First-principles data

r2SCAN+rVV10 with HSE06 band edges predicts that the PtTeS/WSeTe vdW heterojunction (remark: unreliable, as it has next to no gap) has a CBO (PtTeS − WSeTe) of -1.58 eV. r2SCAN+rVV10 with HSE06 band edges gives the GeBi2Te4/HfNI vdW heterojunction a CBO (GeBi2Te4 − HfNI) of -0.789 eV. r2SCAN+rVV10 with HSE06 band edges predicts that the GeH/GaSe vdW heterojunction has a CBO (GeH − GaSe) of 0.189 eV. r2SCAN+rVV10 with HSE06 band edges gives ZrNCl on antimonene a CBO (ZrNCl − antimonene) of -1.15 eV. r2SCAN+rVV10 with HSE06 band edges predicts that the YOI/PdS2 vdW heterojunction has a CBO (YOI − PdS2) of 1.55 eV. r2SCAN+rVV10 with HSE06 band edges predicts that the HfNBr/SnSb2Te4 vdW heterojunction has a CBO (HfNBr − SnSb2Te4) of 0.375 eV. r2SCAN+rVV10 with HSE06 band edges gives the AlOCl/HfS3 vdW heterojunction a CBO (AlOCl − HfS3) of 3.23 eV. r2SCAN+rVV10 with HSE06 band edges predicts that the HfSe2/MoTeS vdW heterojunction has a CBO (HfSe2 − MoTeS) of -0.0152 eV. r2SCAN+rVV10 with HSE06 band edges predicts that the MoTeS/MgPSe3 vdW heterojunction has a CBO (MoTeS − MgPSe3) of -1.15 eV. r2SCAN+rVV10 with HSE06 band edges predicts that the antimonene/InSe vdW heterojunction has a CBO (antimonene − InSe) of 0.573 eV. r2SCAN+rVV10 with HSE06 band edges gives CaFI on HfSeS a CBO (CaFI − HfSeS) of 2.96 eV. r2SCAN+rVV10 with HSE06 band edges gives the WSeTe/WTeSe vdW heterojunction a CBO (WSeTe − WTeSe) of 0.677 eV. r2SCAN+rVV10 with HSE06 band edges gives the MoSSe/MoxW1−xS2 (x = 0.5) vdW heterojunction a CBO (MoSSe − Mo0.5W0.5S2) of 0.338 eV. r2SCAN+rVV10 with HSE06 band edges gives BiOCl on PtSeS a CBO (BiOCl − PtSeS) of -0.120 eV. r2SCAN+rVV10 with HSE06 band edges gives SnSe2 on WSi2N4 (remark: unreliable, as it has next to no gap) a CBO (SnSe2 − WSi2N4) of -2.07 eV. r2SCAN+rVV10 with HSE06 band edges predicts that the HfSe3/MoTeS vdW heterojunction has a CBO (HfSe3 − MoTeS) of 0.0924 eV.